First-principles data

## Ag1 Cu1 In2 S4 (I4̄2m, tetragonal)
GGA-PBEsol results
Voigt–Reuss–Hill shear modulus: 21.20 GPa
Hill Young's modulus EH: 57.79 GPa
single-crystal elastic constant C11: 87.63 GPa
single-crystal elastic constant C12: 64.35 GPa
single-crystal elastic constant C13: 60.92 GPa
single-crystal elastic constant C33: 84.57 GPa

## Mo1 Nb1 S6 V1 (Cm, monoclinic), 2D sheet, thickness 1 layer
PET-OMAD-S (machine-learned potential) results
remark: doubtful: it includes the strain energy of another functional's geometry
formation energy from the elements: -1.01 eV atom⁻¹

## In3 La3 Rh2 (P31m, trigonal), In_Rh⁰ defect, relative to the pure elements, supercell of 24 atoms
PET-OMAD-S (machine-learned potential) results
defect formation enthalpy ΔHf: 0.78 eV

## thallium astatide (Fm3̄m, cubic), (0 0 1) surface plane, slab thickness = 3.5 Å
r²SCAN results
specific surface energy: 0.14 J/m^2

## Mg3 Mo1 N4 (C2/m, monoclinic)
HSE06 results
calculated min. direct gap: 3.433 eV

## Br6 Cs1 Pb2 Rb1 (P4/mmm, tetragonal)
SCAN results
calculated energy gap: 1.99 eV

## Bi1 Fr1 Zn1 (P6̄m2, hexagonal), (112̄0) surface plane, slab thickness = 7.0 Å
optPBE-vdW results
IP: 3.61 eV

## YSc8 (I4/mmm), (110) surface, 13.8 Å film
HSE06 results
work function Φ: 2.79 eV

## yttrium fluoroselenide (P6₃/mmc, hexagonal), (101̄0) surface plane, slab thickness = 7.0 Å
HSE06 results
E_vac − E_CBM: 3.79 eV

## BiInTe3 (P-1), neutral Bi-on-Te antisite (next to 3 Bi), 30-atom cell, from the pure elements
PET-OMAD-S+D3(BJ) (machine-learned potential) results
defect formation enthalpy ΔHf: 0.68 eV

## Au3In4 (C2/m), neutral Au vacancy (next to 1 Au and 7 In), 28-atom cell
r²SCAN results
near-Fermi-level density of states (DOS, window half-width ≈ 0.4 eV): 0.385 states/eV per atom

## Ge1 Ni3 Si2 (P2₁/m, monoclinic), Ge_Ni⁰ defect (next to 1 Ge, 4 Ni and 5 Si), relative to the pure elements, supercell of 24 atoms
GGA-PBEsol results
defect formation enthalpy ΔHf: 3.60 eV

## Al8 La1 Sc3 (Cm, monoclinic), Mg_Sc defect (next to 12 Al, 3 La and 1 Sc), site fraction 1/9
HSE06 results
substitution energy E_sub: 1.06 eV

## Co3 Rh1 Ru3 (R3m, rhombohedral), (112̄0) surface plane, slab thickness = 6.5 Å
GGA-PBEsol results
mean NN distance: 2.431 Å
slab thickness between the outermost nuclei: 5.222 Å
closest atom–atom distance: 2.330 Å

## gittinsite (CaZrSi₂O₇), B_Si defect, site fraction 1/6
PET-OMat-S (machine-learned potential) results
substitution energy E_sub: 3.63 eV

## B2 Ir1 La2 N2 Rh1 (P4̄m2, tetragonal)
PET-OMAD-S (machine-learned potential) results
formation energy from the elements: -1.05 eV atom⁻¹

## As1 Pd1 Y1 (Pnma, orthorhombic), (1 0 0) surface plane, slab thickness = 13.9 Å
HISS+SOC results
work function Φ: 2.64 eV

## Cu4 Mn1 S7 Si2 (P1, triclinic), v_S⁰ defect (site 4 of 4), supercell of 28 atoms
r²SCAN results
mean radial displacement of the defect's first coordination shell (positive outward): -0.444 Å
maximum host-atom displacement: 0.987 Å

## Mo1 Ni3 Pt4 (C2/m, monoclinic), Cu_Ni defect (next to 4 Mo and 8 Pt), site fraction 1/12
SevenNet-l3i5 (machine-learned potential) results
substitution energy E_sub: 0.66 eV

## Al4 B3 Ga1 P8 (Cm, monoclinic)
r²SCAN results
unit-cell edge length a: 12.70 Å
b: 7.266 Å
cell parameter along the c axis: 6.261 Å

## As1 I1 Te1 (P2₁/m, monoclinic), 2D sheet, number of layers: 3
rMS-RPBEl results
E_vac − E_CBM: 4.21 eV

## plutonium trichloride (P6₃/m, hexagonal)
HSE12s results
net spin moment: 1.25 μB/atom

## Ca2SF2, (11-20) film, about 10 Å thick (on the ordered crystal's own axes)
GGA-PBEsol results
calculated min. direct gap: 3.119 eV

## Cl1 Fr2 H1 (R3̄m, rhombohedral), (112̄0) surface plane, slab thickness = 14.2 Å
r²SCAN results
E_vac − E_CBM: 0.62 eV